Simulation summary

Within DD-PBE0 on HSE06 geometries, interstitial Ta in Si (charge 0, spin 1/2, about C3v symmetry, nucleus: Si with 4 Si at 2.35 to 2.36 Å, 6.09 Å from the atom with the most spin, mean of 6 alike) (remark: sensitive to the k-mesh) is found to have a spin-up minus spin-down electron count in the atom's Voronoi cell of 0.006 electrons. Within HSE06, Ni incorporated on the Si sublattice in 4H-SiC (4H polytype, charge -2, spin 1, on the hexagonal site of Si, about C3v symmetry, nucleus: Si with 4 C at 1.82 to 1.91 Å, 3.1 Å from the atom with the most spin, mean of 3 alike) is found to have a spin-up minus spin-down electron count in the atom's Voronoi cell of 0.001 electrons, a l = 0 projected spin population in the atom's PAW sphere of -0.001 electrons and a d-orbital spin population in the atom's PAW sphere of 0.001 electrons. Within PBEsol on HSE06 geometries, Si incorporated on the Hf sublattice in polar orthorhombic HfO₂ (Pca2₁) (charge +1, spin 1/2, about C1 symmetry, nucleus: Hf with 7 O at 2.01 to 2.48 Å, 2.48 Å from the atom with the most spin) (remark: the electron may be partly the host's own) is found to have a spin-up minus spin-down electron count in the atom's Voronoi cell of -0.003 electrons.